F8 Ta1 Y1 (No. 7); r2SCAN+rVV10; heat of formation: -3.9 eV atom⁻¹
As2 In1 Ru1 (No. 156); r2SCAN+rVV10; heat of formation: 0.0 eV atom⁻¹
Os1 Si1 Ta2 (No. 82), NSP calculation; r2SCAN; heat of formation: -0.5 eV atom⁻¹
Ag2 Cr1 Si1 (No. 129); r2SCAN; heat of formation: -0.1 eV atom⁻¹
Y2RuO6 (P2/c); r2SCAN+rVV10; heat of formation: -2.7 eV atom⁻¹
Ge1 S4 (No. 1); r2SCAN+rVV10; heat of formation: -0.2 eV atom⁻¹
NbCr3C3 (R3m); r2SCAN; heat of formation: -0.2 eV atom⁻¹
Bi2 Ga1 Ge1 (No. 166); r2SCAN+rVV10; heat of formation: 0.1 eV atom⁻¹
F2 Ru1 S1 (No. 14); r2SCAN+rVV10; heat of formation: -1.3 eV atom⁻¹
Cu1 Hg2 Pd2 Pt1 (No. 99); r2SCAN; heat of formation: -0.2 eV atom⁻¹
Pt4 Sb4 Th3 (No. 215); r2SCAN; heat of formation: -1.0 eV atom⁻¹
Ge1 Pt4 (No. 127); r2SCAN; heat of formation: -0.2 eV atom⁻¹
Sc2GeSe5 (C2/c); r2SCAN+rVV10; heat of formation: -1.2 eV atom⁻¹
Ni1 O3 Te1 (No. 173); r2SCAN+U; heat of formation: -1.2 eV atom⁻¹
Ba2Bi2OSe4 (C2/m); r2SCAN; heat of formation: -1.5 eV atom⁻¹
Co1 Ge2 Ni2 (No. 15); r2SCAN; heat of formation: -0.2 eV atom⁻¹